Simulation summary

Σ5 (210) symmetric tilt grain boundary about the [001] axis in L12 Al₃Sc, with Mn substituting for Sc, solute coverage of 0.89 nm⁻²; RPBE (remark: not checked against measurements); lowest segregation energy relative to the same kind of site in bulk Al₃Sc (negative if bound) -0.32 eV